crystal & theory & formation enthalpy [eV per atom] & experiment \\
\hline
cementite-type Co3C & DFT (r2SCAN) & 0.23 & formation enthalpy = 3.95 kcal/mol (298 K) \\